Simulation summary

monolayer boron phosphide on a polar monolayer of α-In2Se3-type Ga2S3, 2×2 on √3×√3 cells, rotated by 30°, the polar layer strained to fit, the polar layer's dipole away from boron phosphide, which lies on its sixfold side by rev-vdW-DF2 (remark: not checked against measurements; rough, as the gap is nearly or fully closed) => valence band edge of boron phosphide relative to the vacuum below the polar layer -4.336 eV